First-principles data

PBEsol predicts that RbKAuAs [P21/m] (-1.5% biaxial strain in the (010) plane) (remark: without LO-TO splitting) has a highest-frequency Γ mode without LO–TO splitting of 214 cm-1.

WC gives AuGeAs [P3m1, trigonal] (remark: without LO-TO splitting) a highest-frequency Γ mode without LO–TO splitting of 161 cm-1.

MACE-MPA-0+D3(BJ) (machine-learned potential) gives PbCsBr3 [R-3c, rhombohedral] (under biaxial strain of -1.5% in the (0001) plane) (remark: without LO-TO splitting) a highest-frequency Γ mode without LO–TO splitting of 159 cm-1.

SevenNet-l3i5 (machine-learned potential) predicts that Ni2Cu4Ti2B [I4/mmm, tetragonal] (remark: without LO-TO splitting) has a highest-frequency Γ mode without LO–TO splitting of 588 cm-1.